First-principles data

We ran Boltzmann equation in PET-OMat, on a structure that the potential relaxed and DFT didn't on BaCo2O4 (P21/m) (temperature: 300) and found that its off-diagonal share of the lattice thermal conductivity at 300 K in an MLIP-based BTE calculation is 3 %, its relative contribution of four-phonon processes to the scattering of heat-carrying modes at 300 K, from the Boltzmann transport equation with a machine-learned potential is 3 % and its phonon mean free path at which the normalized cumulative κL reaches 0.5 (BTE with an MLFF, T = 300 K) is 19.0 nm.
When CuIn3 (Cmcm) is calculated with r²SCAN, the magnetic moment is 0.00 μ_B/atom.
When Pd3ZnIn2 (P4/mmm) is calculated with r²SCAN, from the optical spectrum, the free-carrier plasma energy is 7.26 eV.
We ran r²SCAN+rVV10 on tetragonal TlInSe2 (I4/mcm) and found that its conduction-band density of states effective mass is 0.43 m0, its smallest principal value of the conduction-band effective mass tensor is 0.41 m0, its heaviest principal electron mass is 0.45 m0, its vertical energy gap from the conduction band edge to the next band up is 1.70 eV, its hole DOS mass is 0.59 m0 and its mh* along the lightest direction is 0.36 m0.